| Crystal | System | Method | Remark | Hf 4f7/2 binding energy (referenced to the vacuum level of the adsorbate-free surface, calibrated to one measured line) [eV] |
|---|---|---|---|---|
| bare monoclinic HfO2(001) | surface Hf atom (bonded to 6 O; 0.8 Å below the adsorbate-free surface's top heavy atom) beside intact adsorbed CHF3, coverage 0.95 per nm² | r2SCAN ΔSCF on r2SCAN+rVV10 geometries | its lab check passed, but had no case like this; the surface is metastable, as it has a lower form; its calibration, in a metal, may not carry over; a bond of the surface opens; less sure for a transition metal in a compound | 21.91 |